Simulation summary

Formula & Symmetry & Case & Method & Result & lab value \\
\hline
Ta2NiBa3O9 & P-3m1, no. 164 & - & r2SCAN & ρ_calc 7.98 g cm⁻³; signed distance to the hull of all other phases (positive above) -49 meV/atom; cohesion energy 6.54 eV/atom & density = 8.017 g/cm³ (1:2 ordered hexagonal perovskite, theoretical density from lattice parameters) \\
Ir2MoTi3 & P-3m1, no. 164 & species: O2 & r2SCAN & energy release (−ΔE) on reactive uptake of O2 8.96 eV per molecule; gravimetric O2 uptake in the first step 5.1 % & - \\
Y2S & P4/nmm & - & r2SCAN & K_0 69 GPa & - \\
Pd4MgSi2 & P42/mnm, no. 136 & spin-unpolarized & r2SCAN & ρ_calc 7.66 g cm⁻³; cohesion energy 4.51 eV/atom; D(E_F) 0.428 per eV per atom & - \\
Al3Cu2NiEr3 & P-62m, no. 189 & - & r2SCAN, from the Fermi surface & average plasma frequency ω_p 4.05 eV & - \\
PdPt2Si(112) slab & Cmcm, no. 63 & - & r2SCAN & surface energy per unit area 1.49 J/m^2 & - \\
ordered CdTe0.25S0.75 & R3m, no. 160 & - & r2SCAN+rVV10 & ρ_calc 5.14 g cm⁻³; signed distance to the hull of all other phases (positive above) 39 meV/atom; cohesion energy 2.81 eV/atom & - \\
MnSrNaH6 & F-43m, no. 216 & - & r2SCAN & formation energy -0.35 eV/atom & - \\
AlI3O9 & P63, no. 173 & - & the study of doping limits (r2SCAN, against HSE06's band edges) & E_CBM − E_pin for n-type doping 1.42 eV; p-type doping limit relative to the valence band maximum 1.77 eV & - \\
MnV2O4 & I41/amd & (001) surface & r2SCAN & surface energy per unit area 1.41 J/m^2 & - \\
6H-AlCaSi & - & - & PBEsol & shear modulus G 43 GPa; E 104 GPa & - \\
Sn3In3Ca2(001) slab & Pmmm, no. 47 & - & r2SCAN & surface energy per unit area 0.64 J/m^2 & - \\